Formula & Symmetry & Case & Method & Volume [Å³ per atom] \\
\hline
MgZnO2 & R3m & +1.6% biaxial strain in the (0001) plane & PET-MAD-S 1.6 (machine-learned potential) & 12.1 \\
AgCo6Ni & #187 & - & EAM (force field) & 12.0 \\
PtSe4Ta & #10 & - & r²SCAN+rVV10 & 22.9 \\
AlGa2Sb3 & #44 & +1.2% biaxial strain in the (001) plane & PET-MAD-S 1.6 (machine-learned potential) & 29.5 \\